wurtzite GaN, iron incorporated on the gallium sublattice (Fe_Ga), charge -1, spin 2, about Cs symmetry, nucleus: Ga with 4 N at 1.90 to 1.97 Å, 3.18 Å from the atom with the most spin
functional: DD-PBE0 on HSE06 geometries
remark: the isotropic part lacks core polarization
isotropic hf interaction constant a of ⁶⁹Ga: 9.08 MHz
Ga-69 dipolar hyperfine constant A_dip (A∥ = A_iso + 2A_dip): 0.73 MHz